First-principles data

compound; case; functional; remark; result
reaction Al(acac)(CH3)* → Al(CH3)* + acac* on Mo(110); acac: acetylacetonate; harmonic transition-state theory on RPBE//rev-vdW-DF2; DFT didn't follow the whole path; "log10 of the forward rate constant in s⁻¹ at 200 °C 7.0; log10 of the forward rate constant in s⁻¹ at 300 °C 8.1; log10 of the forward rate constant in s⁻¹ at 400 °C 8.9; log10 kb (s⁻¹ per site, unit coverages) at 300 °C 7.7"
*BHF2 → *BHF + *F over Ru(0001); -; harmonic transition-state theory on optB88-vdW//rev-vdW-DF2; "the same calculation in rev-vdW-DF2 missed its lab check on barriers; a reactant or product has no intact minimum"; "log10 of the forward rate constant in s⁻¹ at 200 °C 5.3; log10 of the forward rate constant in s⁻¹ at 300 °C 6.5; log10 of the forward rate constant in s⁻¹ at 400 °C 7.4; reactive sticking coefficient at 300 °C (log10) -1.4"
*OBO → *BO + *O over Ir(111); -; harmonic transition-state theory on r²SCAN+rVV10//rev-vdW-DF2; the same calculation in rev-vdW-DF2 missed its lab check on barriers; "log10 of the forward rate constant in s⁻¹ at 200 °C -3.7; log10 of the forward rate constant in s⁻¹ at 300 °C -0.8; log10 of the forward rate constant in s⁻¹ at 400 °C 1.2; log10 kb (s⁻¹ per site, unit coverages) at 300 °C 4.7"
reaction MoCl2* + H* → MoCl* + HCl* on Mo/Si-terminated tetragonal MoSi2(110); -; harmonic transition-state theory on optB88-vdW//rev-vdW-DF2; the same calculation in rev-vdW-DF2 missed its lab check on barriers; "log10 of the forward rate coefficient in s⁻¹ per surface site at 200 °C, for unit coverages of the reactants -5.6; log10 of the forward rate coefficient in s⁻¹ per surface site at 300 °C, for unit coverages of the reactants -2.3; log10 of the forward rate coefficient in s⁻¹ per surface site at 400 °C, for unit coverages of the reactants 0.0; log10 kb (s⁻¹ per site, unit coverages) at 300 °C 12.7"
Al(C2H5)2Cl(a) → Al(C2H5)2(a) + Cl(a) on Al3Sc(111)-Al/Sc; -; harmonic transition-state theory on optB88-vdW//rev-vdW-DF2; "the same calculation in rev-vdW-DF2 missed its lab check on barriers; no saddle was found on the path"; "log10 of the forward rate constant in s⁻¹ at 200 °C 11.5; log10 of the forward rate constant in s⁻¹ at 300 °C 11.9; log10 of the forward rate constant in s⁻¹ at 400 °C 12.1; log10 kb (s⁻¹ per site, unit coverages) at 300 °C 11.6; reactive sticking coefficient at 300 °C (log10) 0.0"
reaction Rh(acac)3* + H* → Rh(acac)2* + Hacac* on Rh(111); Hacac: acetylacetone (enol), acac: acetylacetonate; harmonic transition-state theory on r²SCAN+rVV10//rev-vdW-DF2; "the same calculation in rev-vdW-DF2 missed its lab check on barriers; the energy of spin polarization is rev-vdW-DF2's; only an estimate, as no saddle converged; the slab's lower magnetic state isn't used"; "log10 of the forward rate coefficient in s⁻¹ per surface site at 200 °C, for unit coverages of the reactants -2.2; log10 of the forward rate coefficient in s⁻¹ per surface site at 300 °C, for unit coverages of the reactants 0.7; log10 of the forward rate coefficient in s⁻¹ per surface site at 400 °C, for unit coverages of the reactants 2.7; log10 kb (s⁻¹ per site, unit coverages) at 300 °C -9.7"
the reaction cyclo[CH2CH2CH2CHCHCH]* → chd* + H* on N/Ti-terminated TiN(100); chd: 1,3-cyclohexadiene; harmonic transition-state theory on rev-vdW-DF2; this method missed its lab check on barriers; "log10 of the forward rate constant in s⁻¹ at 200 °C 1.3; log10 of the forward rate constant in s⁻¹ at 300 °C 3.5; log10 of the forward rate constant in s⁻¹ at 400 °C 5.0; log10 kb (s⁻¹ per site, unit coverages) at 300 °C 11.0"
*N2O → *NO + *N over Ni(111); -; harmonic transition-state theory on optB88-vdW//rev-vdW-DF2; the same calculation in rev-vdW-DF2 missed its lab check on barriers; "log10 of the forward rate constant in s⁻¹ at 200 °C 9.5; log10 of the forward rate constant in s⁻¹ at 300 °C 10.2; log10 of the forward rate constant in s⁻¹ at 400 °C 10.7; log10 kb (s⁻¹ per site, unit coverages) at 300 °C -3.9; reactive sticking coefficient at 300 °C (log10) -1.1"